Calculated properties

r2SCAN gives CaCu2Te2 (#164) an E_f of -0.73 eV atom⁻¹.

HSE06+D3 gives GaH2(NH2) (Amm2) a volume per atom of 9.9 A^3/atom.

r2SCAN+rVV10 predicts that RbCrSCl (P4/nmm) (remark: the magnetic order is undecided) has a max. atomic moment of 3.39 Bohr magnetons, a μ0M of 0.00 T and an energy advantage of parallel spin alignment over the best alternative arrangement of 0.0 meV per magnetic atom.

optB86b-vdW predicts that MgAl2As2S4 (#164) has a calculated band gap Eg of 1.50 eV.

a learned potential, which relaxed it where DFT didn't predicts that BeAlB (#194) has a MLIP-relaxed volume of 9.57 A^3/atom, a MLIP formation energy of the MLIP-relaxed structure of 0.180 eV atom⁻¹ and an energy above hull after MLIP-only relaxation of 286 meV/atom.

r2SCAN gives LaP3O9 (#14) (remark: without LO-TO splitting) a highest optical phonon frequency at Γ of 1347 cm^-1.

r2SCAN+rVV10 gives CuAl2Te3I (Cm) an E_f of -0.48 eV atom⁻¹.

r2SCAN+rVV10 predicts that ZnZrNI3 (#59) has an E_f of -1.15 eV atom⁻¹.